Calculated properties

DFT-LDA gives AuCu<sub>5</sub> (P-62m, No. 189) (on the lattice of AuZn5) a density of states within about 0.2 eV of the Fermi level of 0.323 states/eV per atom.
r2SCAN meta-GGA predicts that PtGaGe (F-43m) has a density of states within about 0.2 eV of the Fermi level of 0.317 states/eV per atom, a mean Fermi velocity of 9.681 10⁵ m/s, a shear modulus (Hill average) of 22.39 GPa, a Young's modulus (Hill average) of 63.60 GPa, an elastic constant C11 of 157.6 GPa and an elastic constant C12 of 119.8 GPa.
r2SCAN meta-GGA predicts that PdGa<sub>7</sub> (Fm-3m, No. 225) has a density of states within about 0.2 eV of the Fermi level of 0.380 states/eV per atom.
MS-B86bl gives VRu<sub>2</sub>Zn (P4/mmm, No. 123) (-0.5% uniaxial strain along [110]) a density of states within about 0.2 eV of the Fermi level of 0.672 states/eV per atom, a mean Fermi velocity of 3.567 10⁵ m/s, an energy relative to the unstrained cell of 0.348 meV/atom and a uniaxial stress, positive in tension of -1.626 GPa.
DFT (PBEsol) predicts that TiPtAl2 (Fm-3m) has a density of states within about 0.2 eV of the Fermi level of 0.704 states/eV per atom, a mean Fermi velocity of 2.750 10⁵ m/s, a spin polarisation near the Fermi level of 64.13 %, a shear modulus (Hill average) of 58.88 GPa, a Young's modulus (Hill average) of 156.5 GPa and an elastic constant C11 of 198.2 GPa.
r2SCAN meta-GGA gives silver hexathiohypodiphosphate (Imm2, No. 44) (on the lattice of Ag2AsS3) a density of states within about 0.2 eV of the Fermi level of 0.499 states/eV per atom.
HSEsol predicts that TiNbN<sub>2</sub> (I4<sub>1</sub>/amd, No. 141) has a density of states within about 0.2 eV of the Fermi level of 0.364 states/eV per atom.
DFT (PBEsol) gives Au<sub>4</sub>Ni<sub>3</sub> (I4/mmm, No. 139) a density of states within about 0.2 eV of the Fermi level of 0.916 states/eV per atom, a spin polarisation near the Fermi level of -36.93 %, a shear modulus (Hill average) of 37.86 GPa, a Young's modulus (Hill average) of 106.5 GPa, an elastic constant C11 of 228.4 GPa and an elastic constant C12 of 167.6 GPa.
DFT (PBEsol) gives Sr<sub>2</sub>CaAl (P4mm, No. 99) a density of states within about 0.2 eV of the Fermi level of 1.031 states/eV per atom, a mean Fermi velocity of 3.142 10⁵ m/s, a shear modulus (Hill average) of 12.32 GPa, a Young's modulus (Hill average) of 30.68 GPa, an elastic constant C11 of 37.22 GPa and an elastic constant C12 of 9.12 GPa.
DFT (PBEsol) gives Ba<sub>2</sub>C (P4/nmm, No. 129) a density of states within about 0.2 eV of the Fermi level of 1.300 states/eV per atom, a Drude plasma energy (mean over directions) of 1.545 eV, a Drude plasma energy (in the basal plane) of 1.741 eV, a Drude plasma energy (along c) of 1.050 eV, a resistivity times mean free path, ρλ (mean over directions) of 41.70 10⁻¹⁶ Ω m² and a resistivity times mean free path, ρλ (in the basal plane) of 33.48 10⁻¹⁶ Ω m².
DFT (PBEsol) predicts that Pd5In (P-6m2) has a density of states within about 0.2 eV of the Fermi level of 1.513 states/eV per atom, a shear modulus (Hill average) of 35.67 GPa, a Young's modulus (Hill average) of 99.93 GPa, an elastic constant C11 of 190.7 GPa, an elastic constant C12 of 149.6 GPa and an elastic constant C13 of 140.7 GPa.
DFT (PBEsol) gives Nb3Ni2 (I4/mmm) (on the lattice of Nb3Pd2) a density of states within about 0.2 eV of the Fermi level of 1.040 states/eV per atom.
r2SCAN meta-GGA predicts that LaHf<sub>2</sub>In<sub>3</sub> (P4/mmm, No. 123) has a density of states within about 0.2 eV of the Fermi level of 0.637 states/eV per atom.
DFT (PBEsol) predicts that TaCr2 (Fd-3m) (+2.25% biaxial strain in the (111) plane) has a density of states within about 0.2 eV of the Fermi level of 1.011 states/eV per atom, an energy relative to the unstrained cell of 14.75 meV/atom and a mean in-plane stress, positive in tension of 7.762 GPa.
r2SCAN meta-GGA predicts that hcp Ru (P63/mmc) (+3% uniaxial strain along [0001]) has a density of states within about 0.2 eV of the Fermi level of 0.809 states/eV per atom, a mean Fermi velocity of 6.600 10⁵ m/s and a uniaxial stress, positive in tension of 17.38 GPa.
HSE06 hybrid DFT gives La2AgIn3 (P3m1) (at 4.5 GPa) a density of states within about 0.2 eV of the Fermi level of 0.132 states/eV per atom.
r2SCAN meta-GGA gives Ba<sub>2</sub>Cd<sub>2</sub>Au<sub>4</sub>ZnCu (C222, No. 21) (on the lattice of Ba2Cd2Au4ZnAg) (remark: doubtful) a density of states within about 0.2 eV of the Fermi level of 0.360 states/eV per atom.
TM gives CuHfSn (P6<sub>3</sub>mc, No. 186) (on the lattice of CuTiSn) a density of states within about 0.2 eV of the Fermi level of 0.309 states/eV per atom.
DFT (PBEsol) predicts that LaZn<sub>4</sub> (I4/mmm, No. 139) (on the lattice of LaAu4) has a density of states within about 0.2 eV of the Fermi level of 0.343 states/eV per atom, a Drude plasma energy (mean over directions) of 4.642 eV, a Drude plasma energy (in the basal plane) of 4.573 eV, a Drude plasma energy (along c) of 4.777 eV, a resistivity times mean free path, ρλ (mean over directions) of 17.36 10⁻¹⁶ Ω m² and a resistivity times mean free path, ρλ (in the basal plane) of 18.04 10⁻¹⁶ Ω m².
r2SCAN+SOC predicts that Ti<sub>3</sub>Cu (Fm-3m, No. 225) (remark: doubtful: the cells may be in different spin or electronic states, so their differences needn't come from the stated change) has a density of states within about 0.2 eV of the Fermi level of 0.857 states/eV per atom.
r2SCAN meta-GGA predicts that B2 CoGa (Pm-3m, No. 221) (+2% uniaxial strain along [001]) (remark: doubtful: the average over energy may be far from the value at the Fermi level itself, and can even change the other way) has a density of states within about 0.2 eV of the Fermi level of 0.573 states/eV per atom and a mean Fermi velocity of 2.792 10⁵ m/s.
PBEsol+SOC gives Mn<sub>2</sub>OsSi (Pmmm, No. 47) (-1.2% biaxial strain in the (100) plane) (remark: doubtful) a density of states within about 0.2 eV of the Fermi level of 0.639 states/eV per atom, a largest spin moment on one atom of 2.605 μB and a largest orbital moment on one atom, in size of 0.043 μB.
DFT-LDA predicts that Ta<sub>2</sub>V<sub>4</sub>C<sub>3</sub> (P3m1, No. 156) has a density of states within about 0.2 eV of the Fermi level of 0.444 states/eV per atom.
DFT-LDA predicts that Ti<sub>6</sub>C (P-31m, No. 162) has a density of states within about 0.2 eV of the Fermi level of 0.979 states/eV per atom.
r2SCAN meta-GGA gives TiV4W (F-43m) a density of states within about 0.2 eV of the Fermi level of 1.577 states/eV per atom.
DFT-LDA gives Cd<sub>2</sub>OTe (I-42d, No. 122) a density of states within about 0.2 eV of the Fermi level of 0.123 states/eV per atom.
MS2 predicts that PbSi<sub>6</sub>C (P-42m, No. 111) has a density of states within about 0.2 eV of the Fermi level of 0.116 states/eV per atom.
r2SCAN+rVV10 gives WNb2C3 (Amm2) a density of states within about 0.2 eV of the Fermi level of 0.571 states/eV per atom.
r2SCAN meta-GGA predicts that Zr<sub>2</sub>InSn (P4/mmm, No. 123) has a density of states within about 0.2 eV of the Fermi level of 0.484 states/eV per atom, a mean Fermi velocity of 5.617 10⁵ m/s, a Drude plasma energy (mean over directions) of 4.855 eV, a Drude plasma energy (in the basal plane) of 5.424 eV, a resistivity times mean free path, ρλ (mean over directions) of 13.77 10⁻¹⁶ Ω m² and a resistivity times mean free path, ρλ (in the basal plane) of 11.48 10⁻¹⁶ Ω m².
r2SCAN meta-GGA gives CrRu3 (Pm-3m) a density of states within about 0.2 eV of the Fermi level of 0.991 states/eV per atom and a mean Fermi velocity of 4.713 10⁵ m/s.
optB88-vdW predicts that Y2TeSe (P4mm) (on the lattice of In2TeSe) has a density of states within about 0.2 eV of the Fermi level of 0.608 states/eV per atom and a mean Fermi velocity of 4.643 10⁵ m/s.
HSE06+D3(BJ) predicts that Pt3TeS2Se3 (Cm) (-1% uniaxial strain along [010]) has a density of states within about 0.2 eV of the Fermi level of 0.118 states/eV per atom, an energy relative to the unstrained cell of 0.923 meV/atom and a uniaxial stress, positive in tension of -1.526 GPa.